Computed values

* polar orthorhombic HfO2 in #29, vacant O site (Va_O), at the O site with 4 Hf neighbors (average distance 2.18 Å), spin moment 1 μB in the -1 charge state and 0 μB in the -2 charge state: HSE (remark: such values missed their lab check) relaxation energy (charge -1, from the geometry of charge -2) 0.80 eV, Huang Rhys factor (charge -1, from the geometry of charge -2) 24, effective phonon energy (charge -1, along the -1/-2 configuration coordinate) 25 meV, relaxation energy (charge -2, from the geometry of charge -1) 0.72 eV, Huang Rhys factor (charge -2, from the geometry of charge -1) 21, effective phonon energy (charge -2, along the -1/-2 configuration coordinate) 25 meV